Calculated properties

[a mean-field microkinetic model on RPBE//rev-vdW-DF2 (worse than guessing on published processes)] thermal ALD of Mo on Mo(111) from Mo(PhEt)2, then HCOOH, doses: 10 Pa for 2 s then 100 Pa for 10 s, with 5 s purges, PhEt: ethylbenzene (remark: this model missed its lab check; the precursor already loosens a ligand as it lands; the model has no sink for the precursor's carbon, so any that stays limits growth; saturation is unsure, as dense layers rebuild the surface; no growth of Mo, with solid Mo2C favoured; that may be false, as this functional puts deposition too far uphill): net Mo growth per cycle (200 °C) = 0.00 atoms/nm², net Mo growth per cycle (300 °C) = 0.00 atoms/nm²
[a mean-field microkinetic model on rev-vdW-DF2 (worse than guessing on published processes)] thermal ALD of Mo5Si3 on Si-terminated Mo5Si3(110) from MoOCl4, then SiH3N(CH3)2, doses: 10 Pa for 2 s then 100 Pa for 10 s, with 5 s purges (remark: this model missed its lab check; saturation is unsure, as dense layers rebuild the surface; no growth of Mo5Si3, with solid SiO2 favoured; that may be false, as this functional puts deposition too far uphill): net Mo growth per cycle (100 °C) = 0.00 atoms/nm², net Si growth per cycle (100 °C) = 0.00 atoms/nm², net Mo growth per cycle (400 °C) = 0.00 atoms/nm², net Si growth per cycle (400 °C) = 0.00 atoms/nm²
[a mean-field microkinetic model on rev-vdW-DF2 (worse than guessing on published processes)] MoSi2 growth on Si-terminated h-MoSi2(10-11) by thermal ALD with sequential Mo(C6H6)2 and SiH3Cl pulses, doses: 10 Pa for 2 s then 100 Pa for 10 s, with 5 s purges (remark: this model missed its lab check; the model has no sink for the precursor's carbon, so any that stays limits growth; some by-products' volatility is assumed; no growth of MoSi2, with solid SiC favoured; that may be false, as this functional puts deposition too far uphill): net Mo growth per cycle (400 °C) = 0.00 atoms/nm², net Si growth per cycle (400 °C) = 0.0074 atoms/nm²